{"compound": "LaRuGe3", "space_group": "I4mm, tetragonal", "method": "r²SCAN", "principal EFG component Vzz at the La site [×10²¹ V/m²]": 0.93, "η of the EFG at La": 0.00, "size of the La NMR quadrupolar coupling CQ [MHz]": 4.65, "highest nuclear quadrupole resonance frequency of lanthanum [MHz]": 0.995, "principal EFG component Vzz at the Ru site [×10²¹ V/m²]": -1.46, "η of the EFG at Ru": 0.00}
{"compound": "Mn2ZrO6", "space_group": "C2/m, monoclinic", "method": "r2SCAN+U", "calculated Eg^dir [eV]": 1.44}
{"compound": "Ca2GeP2", "space_group": "P21/c, monoclinic", "method": "r²SCAN", "average QTAIM charge of Ca [e]": 1.44, "average QTAIM charge of Ge [e]": 0.04, "average QTAIM charge of P [e]": -1.46}
{"compound": "C6H16N6NiS2", "space_group": "P-1, triclinic", "method": "r2SCAN+rVV10", "shear modulus G [GPa]": 8.6, "Young's modulus E [GPa]": 21.9, "Poisson's ratio": 0.27, "D_calc [g/cm³]": 1.74, "incompressibility K [GPa]": 14.2, "universal elastic anisotropy index": 4.2}
{"compound": "Sr2Cu6As3", "space_group": "P-62m, hexagonal", "method": "r²SCAN", "avg. Bader vol. (Sr) [Å^3]": 19.5, "avg. Bader vol. (Cu) [Å^3]": 14.9, "avg. Bader vol. (As) [Å^3]": 27.8}
{"compound": "AmI3O9", "space_group": "P21/c, monoclinic", "method": "r²SCAN", "net magnetic moment μ [μB/atom]": 0.46}
{"compound": "AgGaCl5", "space_group": "C2/c, monoclinic", "method": "r2SCAN+rVV10", "avg. Bader vol. (Ag) [Å^3]": 17.4, "avg. Bader vol. (Ga) [Å^3]": 10.9, "avg. Bader vol. (Cl) [Å^3]": 30.6}
{"compound": "Sc12Co5Sn", "space_group": "Immm, orthorhombic", "system": "recoil-free γ-ray resonance absorption by tin-119", "method": "r²SCAN", "Sn isomer shift δ (vs. CaSnO3 or SnO2) [mm/s]": 1.64, "quadrupolar splitting for Sn [mm/s]": -0.41, "principal EFG component Vzz at the Sn site [×10²¹ V/m²]": 4.41, "η of the EFG at Sn": 0.93}